hexagonal InBNSb [P6̄m2, No. 187] / MS2 / calculated band gap E_g: 0.00 eV
Sr2RuTaO6 [P4/mmm], +2.25% uniaxial strain along [110] / SevenNet-l3i5 (machine-learned potential) / atomic volume: 13.2 A^3/atom
monoclinic ZrSSe [C2/m, No. 12], under uniaxial strain of +1.5% in the [010] direction / LDA / calculated smallest direct gap: 0.497 eV
orthorhombic HfTiN [Cmmm, No. 65] / PBE / mean density of states in a window of roughly ±0.2 eV centred on E_F: 0.462 states/eV per atom